First-principles data

Ti$_4$NbCN$_4$ [R3m, No. 160], neutral V$_\text{Ti}$ defect (site 3 of 4), relative to the pure elements, supercell of 40 atoms; PBEsol (remark: doubtful); ΔE$_f$: 3.6 eV
Hf$_6$Al$_2$N [Fm$\bar{3}$m, No. 225]; TM; electronic density of states near the Fermi level (within about 0.2 eV): 0.917 states/eV per atom
full-Heusler FeCo$_2$Ga, Cd$_\text{Ga}$ defect, site fraction 1/8; PBEsol+DMFT; largest paramagnetic-state d-shell local moment at long times: 2.583 Bohr magnetons; largest instantaneous d-shell magnetic moment: 2.784 Bohr magnetons
InGa2Al2N5 [I4mm], (110) surface, 6.4 Å film; HSE06; electron affinity χ: 3.5 eV
ScCuSe2 [C2/m], (001) surface, 11.7 Å film; PET-OMAD-S (machine-learned potential); E$_{surf}$: 0.2 J m⁻²
CaScNi$_2$Al$_4$ [Amm2, No. 38], Cd$_\text{Ca}$ defect, site fraction 1/4; HLE17; electronic density of states near the Fermi level (within about 0.4 eV): 0.507 states/eV per atom
AgCu$_5$ [Cmmm, No. 65]; EAM (force field) (remark: without LO-TO splitting); highest optical phonon frequency at Γ: 241 cm-1
Cs$_2$Ni$_3$Te$_4$ (1 1 0) surface [Fmmm, No. 69], 11.4 Å thick; PBEsol; E$_{surf}$: 0.6 J m⁻²
TaCo$_3$ [P6$_3$/mmc, No. 194], Ni$_\text{Co}$ defect, site fraction 1/18; r2SCAN; substitutional energy: -0.3 eV
Ag$_2$ZnSnO$_4$ [Pc, No. 7]; SevenNet-0 (machine-learned potential); highest phonon frequency at q = 0 for the cell used in the calculation: 621.0 cm-1
ScIn$_3$Ga$_4$O$_{12}$ [C2/m, No. 12]; r2SCAN+D3(BJ) (remark: doubtful); harmonic mean of the directional hole effective masses: 3.234 m₀
SnSiO$_4$ [Pmmm, No. 47]; r2SCAN; effective mass of electrons: 0.29 m₀
Ta$_6$Nb$_5$ (1 0 0) surface [C2/m, No. 12], 17.6 Å thick; r2SCAN; E$_{vac}$ − E$_F$: 3.5 eV
Ti4SnC2Se [P-6m2], Hf substituting for Ti (site 1 of 2), 1 in 16; r2SCAN; cell parameter a: 3.229 Å; unit-cell edge length c: 12.72 Å; ⟨d⟩ from the doped site to its 3 NNs: 2.238 Å; volume change per atom: 1.279 %
Ba2WO5 [Pnma], Mn substituting for W, 1 in 4; r2SCAN+rVV10 (remark: doubtful: it includes the strain energy of another functional's geometry); substitutional energy: 5.4 eV
Fe$_2$Ir (0 1 0) surface [Cmcm, No. 63], 13.2 Å thick; HSE06 (remark: not the ground state; doubtful); E$_{vac}$ − E$_F$: 4.4 eV
Ru$_2$CoCuAl$_2$ (1 0 1) surface [P4/mmm, No. 123], 8.3 Å thick; optB86b-vdW (remark: doubtful: it includes the strain energy of another functional's geometry); E$_{surf}$: 2.6 J m⁻²
TaNb$_4$Mn$_5$ (1 0 1) surface [P4/mmm, No. 123], 11.9 Å thick; r2SCAN+SOC (remark: doubtful: it includes the strain energy of another functional's geometry); E$_{surf}$: 3.5 J m⁻²
Zr2Cu2GeSiAs2 [P-4m2], neutral Zr vacancy, 32-atom cell, from the pure elements; PBEsol; ΔE$_f$: 4.0 eV
Ga$_3$AlN$_3$P [R3m, No. 160], As$_\text{N}$ defect, 16.7% As doping; r2SCAN; cell parameter a: 6.879 Å; unit-cell edge length c: 8.474 Å; ⟨d⟩ from the doped site to its 4 NNs: 2.293 Å; volume change per atom: 10.08 %
La$_{13}$Zn$_2$ [P$\bar{1}$, No. 2], neutral V$_\text{La}$ defect (site 1 of 7), 30-site supercell; HISS; electronic density of states near the Fermi level (within about 0.4 eV): 1.046 states/eV per atom
Mo$_4$S$_7$Te [Cm, No. 8], neutral Te$_\text{i}$ defect, relative to the pure elements, supercell of 24 atoms; rVV10 (remark: doubtful: the cells may differ in a second way, such as a distortion that only some of them made, so their differences needn't come from the stated change); ΔE$_f$: 2.9 eV
BaMg$_9$Al$_3$ [P$\bar{1}$, No. 2], neutral V$_\text{Al}$ defect (next to 10 Mg), relative to the pure elements, supercell of 26 atoms; PBEsol (remark: doubtful); ΔE$_f$: 0.8 eV
Sr$_2$SbBr (1 0 1) surface [I4$_1$/amd, No. 141], 17.5 Å thick; r2SCAN; electron affinity χ: 1.5 eV
FrNaLiP [Pmn21]; r2SCAN; V/N: 29 A^3/atom
BaYAgS$_2$Se [Cmcm, No. 63]; HSE06; calculated widest band gap in the vicinity of the Fermi level: 2.337 eV; calculated energy gap between occupied and unoccupied states: 2.337 eV
HfTeHI [R3m, No. 160], neutral Te$_\text{I}$ defect, 28-site supercell; rVV10; calculated widest band gap in the vicinity of the Fermi level: 1.407 eV; calculated energy gap between occupied and unoccupied states: 0.000 eV
Ta4Se7S [Cm]; rev-vdW-DF2 (remark: doubtful: it includes the strain energy of another functional's geometry); mixing enthalpy with respect to R$\bar{3}$m TaS$_2$ and R$\bar{3}$m TaSe$_2$: 0.758 meV atom⁻¹
BaAg$_8$Te$_6$ [R$\bar{3}$, No. 148], neutral V$_\text{Ag}$ defect (7-fold site), 30-site supercell; r2SCAN; electronic density of states near the Fermi level (within about 0.4 eV): 0.577 states/eV per atom
MgTaRuCo [F-43m], neutral Co-on-Mg antisite, 32-atom cell; PBEsol; electronic density of states near the Fermi level (within about 0.4 eV): 0.452 states/eV per atom; near-E$_F$ spin polarization: -18.14 %; total spin moment per cell: 2.928 Bohr magnetons; highest spin moment of any atom: 1.763 Bohr magnetons
Ti$_3$Pt$_2$PdZn$_2$Al [Amm2, No. 38]; HSE06 (remark: doubtful: it includes the strain energy of another functional's geometry); formation energy from the elements: -0.8 eV per atom
Pb$_5$S$_2$Se$_2$Te [Cm, No. 8], In$_\text{Pb}$ defect (next to 3 S and 3 Se), site fraction 1/15; r2SCAN; cell parameter a: 7.532 Å; unit-cell parameter b: 4.349 Å; unit-cell edge length c: 17.87 Å; ⟨d⟩ from the doped site to its 6 NNs: 2.927 Å; volume change per atom: -1.073 %